Computed values

compound & system & theory & remark & Cu 2p3/2 core-level binding energy relative to E$_{F}$ (calibrated against one experimental peak) [eV] & Cu 2p3/2 binding energy shift relative to the substrate peak [eV] \\
\hline
clean Cu(100) & surface Cu atom (bonded to 8 Cu, and to O of the adsorbate; 0.1 Å above the adsorbate-free surface's top heavy atom; one of 3 alike) beside intact adsorbed MoO2Cl2, adsorbed at an areal density of 0.99/nm² & RPBE ΔSCF on r²SCAN+rVV10 geometries & its lab check passed, but had no case like this; at best metastable, as a reacted form is lower & 932.53 & -0.28 \\